Simulation summary

Compound, Space group, Case, Functional, Result
NaPt3Al, "P6/mmm, #191", +2% uniaxial deformation along [0001], revPBE, calculated band gap 0.00 eV
GaAlAsSb, P3m1, +1.2% uniaxial strain along [1-100], DFT-LDA, atomic volume 25.4 Å³/atom